1. HgB2TiO6 (No. 148), biaxially strained by +0.75% in the (0001) plane: MACE-MPA-0 (machine-learned potential) volume 11.0 Å³/atom
2. Sr3PBi (Pm-3m): PBE+D3(BJ) volume 37.6 Å³/atom
3. In3Al3PAs5 (No. 156): r²SCAN shear modulus (Hill average) 36.39 GPa, Young's modulus (Hill average) 92.68 GPa, elastic constant C11 122.8 GPa, elastic constant C12 43.40 GPa, elastic constant C13 36.28 GPa
4. Cu6GaBi (No. 25): revTPSS (remark: doubtful: it includes the strain energy of another functional's geometry) formation energy 0.04 eV/atom
5. Co3NiSi8 (No. 12), biaxially strained by -1% in the (001) plane: GFN1-xTB (tight binding) energy relative to the unstrained cell 1.351 meV/atom, mean in-plane stress, positive in tension -1.608 GPa
6. orthorhombic Ba2LaCu3O7, biaxially strained by +2% in the (001) plane, cell otherwise fixed: PET-MAD-S 1.6 (machine-learned potential) energy relative to the unstrained cell 10.48 meV/atom, mean in-plane stress, positive in tension 5.830 GPa
7. SiGe (No. 51), +1.2% [001] uniaxial strain: Tersoff (force field) volume 21.4 Å³/atom
8. In2GaAlO6 (No. 8): MACE-MPA-0 (machine-learned potential) lowest optical phonon at the zone centre (negative if imaginary) 32.70 cm⁻¹
9. HfZrSn2Se8, 2D form, -1.5% in-plane biaxial strain: GGA-PBEsol energy relative to the unstrained cell 5.194 meV/atom, mean in-plane stress, positive in tension -1.218 N/m
10. Cd5Se2Te3 (No. 8): HSE06@PBE calculated band gap 1.07 eV [lab value: CdSe0.4Te0.6 (alloy): band gap 1.32 eV (minimum of gap versus composition)]
11. Sr4ZrHf3O12 (No. 47), at 2 GPa: HSE03 calculated smallest direct gap 4.969 eV
12. Zr3CN2 (No. 12), ordering with C2/m symmetry, 50% of pairs unlike: GGA-PBEsol formation energy -1.66 eV/atom
13. InGa2As3 (No. 44): PET-OMat-S (machine-learned potential) volume 25.7 Å³/atom
14. TaNbO4 (No. 65): r²SCAN (remark: doubtful: it includes the strain energy of another functional's geometry) formation energy -2.82 eV/atom
15. AgAuTe (Fddd): PET-OMAD-S (machine-learned potential) formation energy 0.10 eV/atom
16. GaAlN2 (No. 31), biaxially strained by +1.5% in the (100) plane: PBE0@PBE calculated smallest direct gap 4.630 eV